Hf2Ta3NbN6 (P-6m2) by OFR2 (remark: doubtful: it includes the strain energy of another functional's geometry) -> formation enthalpy -1.51 eV per atom